When TiZrSn₂O₆ (Fm3̄m) is calculated with GGA-PBEsol, the mean atomic volume is 12.9 Å³/atom. When Cd₂SSe (R3̄m) is calculated with LDA (remark: doubtful), the density of states within about 0.2 eV of the Fermi energy is 0.151 states/eV per atom. We ran GGA-PBEsol on alpha-cristobalite SiO2 (P41212) (-2% uniaxial strain along [001]) and found that its lowest ω_opt(Γ) (< 0 if imaginary) is 45.20 1/cm. When lutetium orthoniobate (LuNbO₄) (P4̄m2) is calculated with MACE-MPA-0 (machine-learned potential), the mean atomic volume is 11.3 Å³/atom. When gallium sesquisulfide (Ga₂S₃) (R3̄c) is calculated with mBJ, the theoretical smallest direct gap is 1.764 eV. As measured, Ga2S3 (Cc) has a band gap of 3.2 eV. When NbNO (I4₁md) (+2% uniaxial deformation along [110]) is calculated with WC, the E_strain is 2.860 meV atom⁻¹ and the uniaxial stress (tension positive) is 3.560 GPa. When AlGa₅P₂As₄ (R3) is calculated with GGA-PBEsol, the me* is 0.10 m₀. We ran r²SCAN on Zr₂SrBaO₆ (Cmmm) (remark: doubtful: it includes the strain energy of another functional's geometry) and found that its relative total energy (Amm2 phase taken as zero) is -3.32 meV atom⁻¹. When Mn₂La₂O₃Se₂ (I4/mmm) (in the ferromagnetic phase) is calculated with GGA-PBE, the E_f is -2.12 eV atom⁻¹. When MgZnO2 (R-3m) is calculated with GGA-PBE (remark: doubtful), the Voigt-Reuss-Hill Poisson ratio ν_VRH is 0.292 and the polycrystalline P-wave velocity is 7.140 km s⁻¹. We ran r²SCAN on AlIn₂P₂As (P3m1) (lattice fixed to that of In₂GaP₂As) and found that its B0 is 71 GPa. We ran PBE+D3(BJ) on B4N3P (Pmm2) and found that its mean atomic volume is 10.4 Å³/atom.